formula  case  functional  remark  energy of the same dissociation from the separated reactants to its lowest product found, which may be bonded otherwise than in the equation [eV]
unpassivated Si0.5Ge0.5(100), p(2×2) buckled-dimer reconstruction  etch step CCl4(g) → CCl2 (near the surface, with no covalent bond to it) + Cl (on 1 Ge) + Cl (on 1 Si) (CCl4 breaking its C-Cl bond), A_cell = 1.22 nm²  RPBE//r²SCAN+rVV10  not checked against measurements; one random arrangement of the alloy  -2.27